{"compound": "α-aluminum oxide", "system": "Nb-on-Al substitution, charge 0, spin 1, about C3 symmetry, nucleus: Al with 6 O at 1.84 to 2.01 Å, 2.78 Å from the atom with the most spin", "method": "DD-PBE0 on HSE06 geometries", "remark": "the isotropic part lacks core polarization", "isotropic ²⁷Al hyperfine coupling a [MHz]": -1.32, "axial ²⁷Al hyperfine coupling b (A∥ = a + 2b) [MHz]": 0.61}
{"compound": "Be-Sn co-doped wurtzite GaN with 8.33% Be and 8.33% Sn on the cation sites", "system": "stress-free, one quasi-random Ga40Be4Sn4N48 cell, uniform polarization reversal through the layered hexagonal structure", "method": "DFT (r2SCAN)", "remark": "not checked against measurements", "switching barrier [meV per formula unit]": 429.0, "energy of the reversed state relative to the start, with the dopants left in place [meV per formula unit]": 0.0, "spontaneous polarization (half the charge switched along c) [μC/cm²]": 133.0}